DFT results

the aqueous oxidation of the Si-Si bond of SiH2(OH)-SiH2BH3⁻ (a cluster model of boron-doped silicon) by H2O2 (3 further explicit waters, etchant at 1 mol/L, multistep oxidation) was studied in LC-ωPBE-D3(BJ)/SMD//B3LYP-D4 (remark: this method missed its lab check; the change with temperature is unreliable), where its base-10 logarithm of the per-bond Eyring rate in s⁻¹ at 80 °C and an etchant concentration of 1 mol L⁻¹ equals -10.3.
the aqueous oxidation of the Si-As bond of Si(OH)3-AsH2 (a cluster model of arsenic-doped silicon) by H2O2 (3 further explicit waters, etchant at 1 mol/L, multistep oxidation) was studied in ωB97M-V/C-PCM//B3LYP-D4 (remark: this method missed its lab check; the change with temperature is unreliable), where its base-10 logarithm of the per-bond Eyring rate in s⁻¹ at 80 °C and an etchant concentration of 1 mol L⁻¹ equals -2.3.
Within r2SCAN-D4/SMD//B3LYP-D4, aqueous Si–N cleavage of the Si(OH)₃-N(SiH₃)₂ cluster model of SiN_x with water as the reactant and NH₃ as the promoter (3 further explicit waters, etchant at 1 mol/L, associative path) (remark: this method missed its lab check; the change with temperature is unreliable; ωB97M-V's Si-N barriers are far below those from measured etch rates) is found to have a base-10 logarithm of the per-bond Eyring rate in s⁻¹ at 80 °C and an etchant concentration of 1 mol L⁻¹ of 2.3.
Within r2SCAN-D4/SMD//B3LYP-D4, the aqueous cleavage of the Si-O bond of Si(CH=CH2)(OH)2-OSiH3 (a cluster model of a low-k film or a silane's monolayer) by HF (3 further explicit waters, etchant at 1 mol/L, associative path) (remark: this method missed its lab check; the change with temperature is unreliable) is found to have a base-10 logarithm of the per-bond Eyring rate in s⁻¹ at 80 °C and an etchant concentration of 1 mol L⁻¹ of 4.9.
the aqueous cleavage of the Sn-N bond of Sn(OH)3-NHSn(OH)3 (a cluster model of the oxidised surface of a nitride of Sn) by OH⁻ (3 further explicit waters, etchant at 1 mol/L, hydrolysis) was studied in PBE0-D3(BJ)/SMD//B3LYP-D4 (remark: this method missed its lab check; the change with temperature is unreliable; the metal has fewer neighbors than in many solids, so may react far more easily than its film; the metal may hold too few waters; ωB97M-V's barriers on metals are below measured ones; forms with a further bridge, which can be much lower, were left out), where its base-10 logarithm of the per-bond Eyring rate in s⁻¹ at 80 °C and an etchant concentration of 1 mol L⁻¹ equals 5.4.
Ge cluster model Ge(GeH₃)₂(OH)-GeH₃ undergoing Ge-Ge oxidation by HO₂⁻ in water (3 further explicit waters, etchant at 1 mol/L, one-step oxidation) was studied in LC-ωPBE-D3(BJ)/SMD//B3LYP-D4 (remark: this method missed its lab check; the change with temperature is unreliable; ωB97M-V's barriers for Ge and SiGe are far above those from measured etch rates), where its base-10 logarithm of the per-bond Eyring rate in s⁻¹ at 80 °C and an etchant concentration of 1 mol L⁻¹ equals -4.3.
the Si-O bond-breaking step for hydrogen silsesquioxane (cluster model SiH₂(OH)-OSiH₃) reacting with HF in water (3 further explicit waters, etchant at 1 mol/L, associative path) was studied in ωB97M-V/C-PCM//B3LYP-D4 (remark: this method missed its lab check; the change with temperature is unreliable), where its base-10 logarithm of the per-bond Eyring rate in s⁻¹ at 80 °C and an etchant concentration of 1 mol L⁻¹ equals 2.6.
the aqueous cleavage of the Si-N bond of Si(NH2)3-NH2 (a cluster model of silicon nitride) by acetic acid (3 further explicit waters, etchant at 1 mol/L, associative path) was studied in PBE0-D3(BJ)/SMD//B3LYP-D4 (remark: this method missed its lab check; the change with temperature is unreliable; ωB97M-V's Si-N barriers are far below those from measured etch rates), where its base-10 logarithm of the per-bond Eyring rate in s⁻¹ at 80 °C and an etchant concentration of 1 mol L⁻¹ equals 8.8.
Within LC-ωPBE-D3(BJ)/SMD//B3LYP-D4, the aqueous reaction between the HF₂⁻ anion and Si(OH)₃-CH₂SiH₃ (a cluster analogue of SiC or SiCO) that breaks the Si–C linkage (4 further explicit waters, etchant at 1 mol/L, associative path) (remark: this method missed its lab check; the change with temperature is unreliable) is found to have a base-10 logarithm of the per-bond Eyring rate in s⁻¹ at 80 °C and an etchant concentration of 1 mol L⁻¹ of -11.7.
Within ωB97M-V/C-PCM//B3LYP-D4, breaking of the Ge–Si bond in the SiGe model compound GeH₂(SiH₃)-SiH₃ by HF combined with ethanoic acid under aqueous conditions (3 further explicit waters, etchant at 1 mol/L, its parts already together, direct path with no adduct) (remark: this method missed its lab check; the change with temperature is unreliable; ωB97M-V's barriers for Ge and SiGe are far above those from measured etch rates) is found to have a log10 of the pseudo-first-order Eyring rate constant per bond in s⁻¹ at 80 °C and 1 mol/L preassociated etchant of -15.3.
Within r2SCAN-D4/SMD//B3LYP-D4, the cleavage of the Ga–As bond by H₃PO₄ in water for the Ga(OH)₂(H₂O)-AsH₂ cluster model of GaAs (4 further explicit waters, etchant at 1 mol/L, a path on which the metal first binds the new group) (remark: this method missed its lab check; the change with temperature is unreliable; the metal has fewer neighbors than in many solids, so may react far more easily than its film; the metal may hold too few waters; ωB97M-V's barriers on metals are below measured ones) is found to have a base-10 logarithm of the per-bond Eyring rate in s⁻¹ at 80 °C and an etchant concentration of 1 mol L⁻¹ of 2.8 and a base-10 logarithm of the per-bond Eyring rate in s⁻¹ at 160 °C and an etchant concentration of 1 mol L⁻¹ of 4.6.
the aqueous cleavage of the Si-O bond of Si(OSiH3)F2-OSiH3 (a cluster model of SiO2) by acid hydrolysis with H3O⁺ (3 further explicit waters, etchant at 1 mol/L, associative path) was studied in ωB97M-V/C-PCM//B3LYP-D4 (remark: this method missed its lab check; the change with temperature is unreliable; probably too high, as the hydronium must stay beside the bond), where its base-10 logarithm of the per-bond Eyring rate in s⁻¹ at 80 °C and an etchant concentration of 1 mol L⁻¹ equals -2.3 and its base-10 logarithm of the per-bond Eyring rate in s⁻¹ at 160 °C and an etchant concentration of 1 mol L⁻¹ equals -1.6.